DFT results

compound  space group  theory  V/N [Å³/atom]
tetragonal Pd2Si2Tm  I4/mmm, No. 139  MACE-MPA-0 (machine-learned potential)  16.9
tetragonal AuC2Rb  P4/mmm, No. 123  PET-OMat-S (machine-learned potential)  27.8
tetragonal In5Sc4Ti  P4/mmm, No. 123  PBEsol  20.9
AlBiTaNbO8  P2  r2SCAN  11.9